Task: estimate the r2SCAN+rVV10 result for tetragonal lithium copper chloride Li$_{3}$CuCl$_{4}$ (I4/mmm) (remark: or more).
Answer: m$_{h}$* along the heaviest direction 50 mₑ

Q: What does r2SCAN+rVV10 give for orthorhombic thallium lead iodide TlPbI$_{3}$ (Cmcm)?
A: The m$_{h}$* along the heaviest direction is 1.00 mₑ, the separation ΔE between the top valence band and the next lower band at the hole band edge is 0.20 eV, the minimum energy separation to the next conduction band for states near the CBM is 0.21 eV, the smallest separation ΔE$_{min}$ to the next band for near-edge hole states is 0.11 eV and the limited electron density-of-states effective mass is 0.50 mₑ.

Q: What does r2SCAN+rVV10 give for Cs2BiInBr6 (R-3)?
A: The m$_{h}$* along the heaviest direction is 0.15 mₑ, the separation ΔE between the top valence band and the next lower band at the hole band edge is 2.67 eV, the minimum energy separation to the next conduction band for states near the CBM is 0.00 eV, the smallest separation ΔE$_{min}$ to the next band for near-edge hole states is 2.57 eV and the average effective mass of the heavier carrier is 0.40 mₑ.

Q: What does r2SCAN+rVV10 give for orthorhombic thallium calcium yttrium selenide TlCaYSe$_{3}$ (Imm2)?
A: The m$_{h}$* along the heaviest direction is 3.58 mₑ, the separation ΔE between the top valence band and the next lower band at the hole band edge is 1.49 eV, the minimum energy separation to the next conduction band for states near the CBM is 0.28 eV and the smallest separation ΔE$_{min}$ to the next band for near-edge hole states is 1.42 eV.

Q: What does r2SCAN meta-GGA give for PbGa2Br8 (C2/m)?
A: The m$_{h}$* along the heaviest direction is 7.09 mₑ, the separation ΔE between the top valence band and the next lower band at the hole band edge is 0.17 eV, the minimum energy separation to the next conduction band for states near the CBM is 0.36 eV, the smallest separation ΔE$_{min}$ to the next band for near-edge hole states is 0.04 eV, the mean m* of the heavier charge carrier (r²SCAN) is 3.77 mₑ and the ⟨m*⟩(heavier carrier)/⟨m*⟩(lighter carrier) in r2SCAN is 4.41.

Q: What does r2SCAN+rVV10 give for TlYSe2 (R3m)?
A: The m$_{h}$* along the heaviest direction is 0.49 mₑ, the separation ΔE between the top valence band and the next lower band at the hole band edge is 0.88 eV, the minimum energy separation to the next conduction band for states near the CBM is 0.67 eV, the smallest separation ΔE$_{min}$ to the next band for near-edge hole states is 0.79 eV, the magnitude of the exchange splitting of the conduction band edge is 0.00 eV and the splitting between the spin-up and spin-down valence band maxima is 0.00 eV.

Q: What does r2SCAN+rVV10 give for orthorhombic thallium iodide TlI$_{3}$ (Pnma)?
A: The m$_{h}$* along the heaviest direction is 2.57 mₑ, the separation ΔE between the top valence band and the next lower band at the hole band edge is 0.02 eV, the minimum energy separation to the next conduction band for states near the CBM is 0.00 eV and the smallest separation ΔE$_{min}$ to the next band for near-edge hole states is 0.00 eV.

Task: estimate the r2SCAN meta-GGA result for SnS (P213).
Answer: m$_{h}$* along the heaviest direction 0.89 mₑ, hole density-of-states effective mass 2.55 mₑ, separation ΔE between the top valence band and the next lower band at the hole band edge 0.01 eV, smallest separation ΔE$_{min}$ to the next band for near-edge hole states 0.00 eV and max(m$_{e}$*, m$_{h}$*) over all directions 0.89 mₑ
In experiments on SnS (orthorhombic, Pnma), the hole mass is 0.95 m_e (density-of-states).

Q: What does r2SCAN+rVV10 give for monoclinic In$_{3}$ICl$_{2}$ (P2$_{1}$/m)?
A: The m$_{h}$* along the heaviest direction is 1.75 mₑ, the separation ΔE between the top valence band and the next lower band at the hole band edge is 1.00 eV, the minimum energy separation to the next conduction band for states near the CBM is 0.39 eV, the smallest separation ΔE$_{min}$ to the next band for near-edge hole states is 0.74 eV and the average effective mass of the heavier carrier is 0.34 mₑ.

Task: estimate the r2SCAN meta-GGA result for monoclinic mercury tungsten oxide HgWO$_{4}$ (P2/c).
Answer: m$_{h}$* along the heaviest direction 3.80 mₑ, separation ΔE between the top valence band and the next lower band at the hole band edge 0.35 eV, minimum energy separation to the next conduction band for states near the CBM 0.45 eV, smallest separation ΔE$_{min}$ to the next band for near-edge hole states 0.20 eV, average effective mass of the heavier carrier 1.14 mₑ and ratio of the larger to the smaller of the average electron and hole effective masses 1.07

Q: What does a calculation of effective masses (r2SCAN on HSE06's structure, without spin-orbit coupling) give for monoclinic Y$_{3}$InSb$_{4}$O$_{16}$ (P2/c) (remark: or more)?
A: The m$_{h}$* along the heaviest direction is 50 mₑ.

Task: estimate the r2SCAN meta-GGA result for demicheleite-(Cl) (BiSCl).
Answer: m$_{h}$* along the heaviest direction 1.79 mₑ, separation ΔE between the top valence band and the next lower band at the hole band edge 0.60 eV, minimum energy separation to the next conduction band for states near the CBM 0.40 eV, smallest separation ΔE$_{min}$ to the next band for near-edge hole states 0.30 eV and limited m*$_{DOS}$ for electrons (r2SCAN) 1.14 mₑ

Q: What does r2SCAN+rVV10 give for cubic thorium tantalum nitride ThTaN$_{3}$ (Pm$\bar{3}$m)?
A: The m$_{h}$* along the heaviest direction is 0.30 mₑ, the separation ΔE between the top valence band and the next lower band at the hole band edge is 0.00 eV, the minimum energy separation to the next conduction band for states near the CBM is 0.00 eV, the smallest separation ΔE$_{min}$ to the next band for near-edge hole states is 0.00 eV, the magnitude of the exchange splitting of the conduction band edge is 0.00 eV and the splitting between the spin-up and spin-down valence band maxima is 0.00 eV.

Q: What does r2SCAN meta-GGA give for monoclinic calcium iron nitride Ca$_{2}$FeN$_{2}$ (C2/m)?
A: The m$_{h}$* along the heaviest direction is 47.71 mₑ, the separation ΔE between the top valence band and the next lower band at the hole band edge is 0.45 eV, the minimum energy separation to the next conduction band for states near the CBM is 0.00 eV, the smallest separation ΔE$_{min}$ to the next band for near-edge hole states is 0.29 eV, the magnitude of the exchange splitting of the conduction band edge is 0.00 eV and the splitting between the spin-up and spin-down valence band maxima is 0.00 eV.

Q: What does r2SCAN+rVV10 give for trigonal strontium manganese antimonide SrMn$_{2}$Sb$_{2}$ (P$\bar{3}$m1)?
A: The m$_{h}$* along the heaviest direction is 1.36 mₑ, the separation ΔE between the top valence band and the next lower band at the hole band edge is 0.00 eV, the minimum energy separation to the next conduction band for states near the CBM is 0.77 eV and the smallest separation ΔE$_{min}$ to the next band for near-edge hole states is 0.00 eV.

Q: What does r2SCAN meta-GGA give for monoclinic thallium titanium oxide Tl$_{2}$Ti$_{2}$O$_{5}$ (C2/m)?
A: The m$_{h}$* along the heaviest direction is 4.78 mₑ, the separation ΔE between the top valence band and the next lower band at the hole band edge is 0.17 eV, the minimum energy separation to the next conduction band for states near the CBM is 0.78 eV and the smallest separation ΔE$_{min}$ to the next band for near-edge hole states is 0.00 eV.

Q: What does r2SCAN+rVV10 give for Pb2IBr2Cl (Pmc21)?
A: The m$_{h}$* along the heaviest direction is 1.13 mₑ, the separation ΔE between the top valence band and the next lower band at the hole band edge is 0.31 eV, the minimum energy separation to the next conduction band for states near the CBM is 0.10 eV, the smallest separation ΔE$_{min}$ to the next band for near-edge hole states is 0.25 eV, the average effective mass of the heavier carrier is 0.76 mₑ and the ratio of the larger to the smaller of the average electron and hole effective masses is 1.07.

Q: What does r2SCAN+rVV10 give for orthorhombic silver iron selenide AgFeSe$_{2}$ (Pna2$_{1}$)?
A: The m$_{h}$* along the heaviest direction is 0.99 mₑ, the separation ΔE between the top valence band and the next lower band at the hole band edge is 0.71 eV, the minimum energy separation to the next conduction band for states near the CBM is 0.00 eV and the smallest separation ΔE$_{min}$ to the next band for near-edge hole states is 0.56 eV.

Q: What does r2SCAN+D3 give for orthorhombic BiI$_{2}$Br (Pnma) (remark: or more)?
A: The m$_{h}$* along the heaviest direction is 50 mₑ.

Task: estimate the r2SCAN+rVV10 result for orthorhombic sodium copper arsenide Na$_{2}$CuAs (Cmcm).
Answer: m$_{h}$* along the heaviest direction 1.44 mₑ, separation ΔE between the top valence band and the next lower band at the hole band edge 0.28 eV, minimum energy separation to the next conduction band for states near the CBM 0.00 eV, smallest separation ΔE$_{min}$ to the next band for near-edge hole states 0.10 eV, average effective mass of the heavier carrier 0.61 mₑ and contrast between electron and hole directions 1.6

Q: What does r2SCAN+rVV10 give for orthorhombic rubidium mercury gold selenide RbHgAuSe$_{2}$ (Cmme)?
A: The m$_{h}$* along the heaviest direction is 2.79 mₑ, the separation ΔE between the top valence band and the next lower band at the hole band edge is 0.25 eV, the minimum energy separation to the next conduction band for states near the CBM is 0.39 eV and the smallest separation ΔE$_{min}$ to the next band for near-edge hole states is 0.18 eV.

Q: What does r2SCAN meta-GGA give for half-Heusler ScRhTe?
A: The m$_{h}$* along the heaviest direction is 0.31 mₑ, the separation ΔE between the top valence band and the next lower band at the hole band edge is 0.00 eV, the minimum energy separation to the next conduction band for states near the CBM is 0.52 eV, the smallest separation ΔE$_{min}$ to the next band for near-edge hole states is 0.00 eV, the mean m* of the heavier charge carrier (r²SCAN) is 0.53 mₑ and the contrast between the preferred directions of electrons and holes with the r2SCAN functional is 1.0.

Q: What does r2SCAN+rVV10 give for Ga4As3P (P-43m)?
A: The m$_{h}$* along the heaviest direction is 0.37 mₑ, the separation ΔE between the top valence band and the next lower band at the hole band edge is 0.00 eV, the minimum energy separation to the next conduction band for states near the CBM is 0.16 eV, the smallest separation ΔE$_{min}$ to the next band for near-edge hole states is 0.00 eV, the magnitude of the exchange splitting of the conduction band edge is 0.00 eV and the splitting between the spin-up and spin-down valence band maxima is 0.00 eV.

Task: estimate the r2SCAN+rVV10 result for orthorhombic tin oxide SnO (Cmce).
Answer: m$_{h}$* along the heaviest direction 4.93 mₑ, separation ΔE between the top valence band and the next lower band at the hole band edge 1.71 eV, minimum energy separation to the next conduction band for states near the CBM 0.78 eV, smallest separation ΔE$_{min}$ to the next band for near-edge hole states 1.24 eV, electron effective mass along the lightest in-plane direction 0.26 mₑ and ratio of maximum to minimum in-plane electron effective mass 1.1

Task: estimate the r2SCAN+rVV10 result for tetragonal magnesium mercury selenide MgHgSe$_{2}$ (I$\bar{4}$2d).
Answer: m$_{h}$* along the heaviest direction 1.01 mₑ, separation ΔE between the top valence band and the next lower band at the hole band edge 0.04 eV, minimum energy separation to the next conduction band for states near the CBM 1.93 eV and smallest separation ΔE$_{min}$ to the next band for near-edge hole states 0.00 eV

Task: estimate the a calculation of effective masses (r2SCAN on HSE06's structure, without spin-orbit coupling) result for monoclinic lithium cadmium oxide Li$_{5}$CdO$_{3}$ (P2/c).
Answer: m$_{h}$* along the heaviest direction 31.87 mₑ, separation ΔE between the top valence band and the next lower band at the hole band edge 1.35 eV, minimum energy separation to the next conduction band for states near the CBM 0.21 eV, smallest separation ΔE$_{min}$ to the next band for near-edge hole states 1.24 eV, magnitude of the exchange splitting of the conduction band edge 0.00 eV and splitting between the spin-up and spin-down valence band maxima 0.00 eV

Q: What does r2SCAN meta-GGA give for tetragonal ScOI (P4/nmm)?
A: The m$_{h}$* along the heaviest direction is 6.89 mₑ, the separation ΔE between the top valence band and the next lower band at the hole band edge is 0.16 eV, the minimum energy separation to the next conduction band for states near the CBM is 0.00 eV, the smallest separation ΔE$_{min}$ to the next band for near-edge hole states is 0.00 eV and the avg. in-plane m$_{h}$* from r2SCAN is 0.40 mₑ.

Task: estimate the r2SCAN+rVV10 result for rhombohedral GeTe.
Answer: m$_{h}$* along the heaviest direction 0.21 mₑ, separation ΔE between the top valence band and the next lower band at the hole band edge 1.61 eV, minimum energy separation to the next conduction band for states near the CBM 0.23 eV, smallest separation ΔE$_{min}$ to the next band for near-edge hole states 1.48 eV and average effective mass of the heavier carrier 0.17 mₑ
In the lab, it shows a hole mass of 0.3 m_e (2e+20 carriers per cm³, density-of-states).

Task: estimate the r2SCAN+rVV10 result for stannite-type Cu$_{2}$HgGeS$_{4}$.
Answer: m$_{h}$* along the heaviest direction 0.79 mₑ, separation ΔE between the top valence band and the next lower band at the hole band edge 0.05 eV, minimum energy separation to the next conduction band for states near the CBM 1.87 eV, smallest separation ΔE$_{min}$ to the next band for near-edge hole states 0.00 eV and average effective mass of the heavier carrier 0.79 mₑ

Task: estimate the r2SCAN meta-GGA result for monoclinic Li$_{5}$SbO$_{5}$ (C2/m).
Answer: m$_{h}$* along the heaviest direction 4.38 mₑ, separation ΔE between the top valence band and the next lower band at the hole band edge 0.85 eV, minimum energy separation to the next conduction band for states near the CBM 2.07 eV, smallest separation ΔE$_{min}$ to the next band for near-edge hole states 0.01 eV, magnitude of the exchange splitting of the conduction band edge 0.00 eV and splitting between the spin-up and spin-down valence band maxima 0.00 eV

Q: What does r2SCAN+rVV10 give for CaSnN2 (R-3m, no. 166)?
A: The m$_{h}$* along the heaviest direction is 0.90 mₑ, the separation ΔE between the top valence band and the next lower band at the hole band edge is 0.48 eV, the minimum energy separation to the next conduction band for states near the CBM is 2.20 eV and the smallest separation ΔE$_{min}$ to the next band for near-edge hole states is 0.00 eV.

Q: What does r2SCAN+rVV10 give for InRhSe2Cl2 (P21/m, no. 11) (remark: or more)?
A: The m$_{h}$* along the heaviest direction is 50 mₑ.